When the mean line of the regular Ti atoms inside the electrode in a stack of amorphous HfO2 sandwiched between TiN(001) electrodes is calculated with r2SCAN ΔSCF (remark: one small model of the interface; the stack has a lower, rebuilt form), the core-level Ti 2p3/2 binding energy (from the Fermi level, calibrated to one measured line) is 455.18 eV. We ran RPBE ΔSCF on r2SCAN+rVV10 geometries on a surface Ti atom (bonded to 8 Si, and to C of the adsorbate; level with the adsorbate-free surface's top heavy atom) beside reacted SiHMe3 (split into C3H9Si (on Si and Ti) and H (on Si and Ti)) on TiSi2(001) (Strukturbericht C54, clean surface) (coverage 0.64 per nm²) (remark: its lab check passed, but had no case like this; the thin slab distorts; the surface is metastable, as it has a lower form; its calibration, in a metal, may not carry over; other products may be lower) and found that its core-level Ti 2p3/2 binding energy (from the Fermi level, calibrated to one measured line) is 453.94 eV. We ran PBEsol ΔSCF on r2SCAN+rVV10 geometries on a surface Ti atom (bonded to 5 N, and to N of the adsorbate; 0.1 Å below the adsorbate-free surface's top heavy atom) beside intact adsorbed NF3 on bare TiN(100) (coverage 0.86 per nm²) (remark: its lab check passed, but had no case like this; its calibration, in a metal, may not carry over; at best metastable, as a reacted form is lower) and found that its core-level Ti 2p3/2 binding energy (from the Fermi level, calibrated to one measured line) is 454.73 eV. When a surface Ti atom (bonded to 7 O; 1.4 Å below the adsorbate-free surface's top heavy atom) beside reacted F2 (split into 2 × F (on Ti)) on bare (101) surface of anatase TiO2 (coverage 0.86 per nm²) is calculated with HSE06 ΔSCF on r2SCAN+rVV10 geometries (remark: its lab check passed, but had no case like this; its calibration, in a metal, may not carry over; other products may be lower; less sure for a transition metal in a compound), the core-level Ti 2p3/2 binding energy (from the vacuum level of the adsorbate-free surface, calibrated to one measured line) is 463.79 eV. We ran LAK ΔSCF on r2SCAN geometries on a Ti atom (bonded to 5 N at 2.05 to 2.16 Å; 2.2 Å from the defect's centre; 4.3 Å into the electrode from the electrode's outer plane) at an N vacancy (4.3 Å into the electrode from the electrode's outer plane) in a stack of TiN(001)/a-Al2O3/TiN(001) (+5.2 O/nm²) (remark: atoms' shifts narrowly missed their lab check; one small model of the interface; the stack has a lower, rebuilt form) and found that its core-level Ti 2p3/2 binding energy (from the Fermi level, calibrated to one measured line) is 454.64 eV and its core-level Ti 2p binding-energy shift (relative to the mean line inside the electrode without the defect) is -0.27 eV. When a Ti atom (bonded to 1 H at 1.74 Å and 5 N at 2.14 to 2.20 Å; bonded to the added H; 2.3 Å into the electrode from the electrode's outer plane that the polarization points towards) at interstitial H (2.6 Å into the electrode from the electrode's outer plane that the polarization points towards) in a stack of orthorhombic Hf0.5Zr0.5O2 between TiN(111) electrodes with 5.6 more O per nm² is calculated with PBEsol ΔSCF on r2SCAN geometries (remark: atoms' shifts narrowly missed their lab check; one small model of the interface; the oxide has a head-to-head domain wall), the core-level Ti 2p3/2 binding energy (from the Fermi level, calibrated to one measured line) is 455.48 eV, the core-level Ti 2p binding-energy shift (relative to the mean line inside the electrode without the defect) is -0.11 eV, the initial-state part of the Ti 2p shift (relative to the mean line inside the electrode without the defect) is -0.10 eV and the final-state (screening) part of the Ti 2p shift (relative to the mean line inside the electrode without the defect) is -0.01 eV.